{"formula": "tetragonal ZrO2(001)/Bi4Si3O12(100) interface, coincidence cell 2", "xc": "r²SCAN+rVV10", "smallest cross-interface atomic separation [Å]": 1.86}
{"formula": "LaGa2(10-12)/LiH(100) interface", "xc": "r²SCAN+rVV10", "smallest cross-interface atomic separation [Å]": 2.60, "interface dipole potential [eV]": 0.506}
{"formula": "Co2AlSi2(0001)/CaO(100) interface, coincidence cell 2", "xc": "r²SCAN+rVV10", "smallest cross-interface atomic separation [Å]": 1.82, "interface dipole potential [eV]": 3.66}
{"formula": "Ag(111)/TeO3(0001) interface", "xc": "r²SCAN+rVV10", "smallest cross-interface atomic separation [Å]": 2.23, "interface dipole potential [eV]": -3.46}
{"formula": "Au(111)/BiO2(100) interface", "xc": "r²SCAN+rVV10", "smallest cross-interface atomic separation [Å]": 3.02, "interface dipole potential [eV]": 1.01}
{"formula": "monoclinic MoO2(10-1)/trigonal SiO2(10-10) interface", "xc": "r²SCAN+rVV10", "smallest cross-interface atomic separation [Å]": 1.65}
{"formula": "NdCd(100)/InF3(11-20) interface", "xc": "r²SCAN+rVV10", "smallest cross-interface atomic separation [Å]": 2.24, "interface dipole potential [eV]": -2.94}
{"formula": "cubic TaN(100)/CaO(100) interface", "xc": "r²SCAN+rVV10", "smallest cross-interface atomic separation [Å]": 2.10, "interface dipole potential [eV]": 1.76}
{"formula": "Cmce Ga(111) on R3m GeTe(11-20)", "xc": "r²SCAN+rVV10", "smallest cross-interface atomic separation [Å]": 2.68, "interface dipole potential [eV]": -0.195}
{"formula": "Ti(10-10)/LiI(100) interface", "xc": "r²SCAN+rVV10", "smallest cross-interface atomic separation [Å]": 2.88, "interface dipole potential [eV]": 1.32}
{"formula": "tetragonal YSi2(001)/BaO(100) interface", "xc": "r²SCAN+rVV10", "smallest cross-interface atomic separation [Å]": 1.85, "interface dipole potential [eV]": 3.59}
{"formula": "In(101)/TaVO5(100) interface", "xc": "r²SCAN+rVV10", "smallest cross-interface atomic separation [Å]": 2.23, "interface dipole potential [eV]": -1.95}